Computed values

We ran r2SCAN+rVV10 with HSE06 band edges on a Pd(110)/BAs(110) Schottky contact (remark: this method failed a lab check: a barrier's change between two metals on one substrate) and found that its Schottky barrier to the conduction band is 1.45 eV and its Schottky barrier to the valence band is 0.306 eV.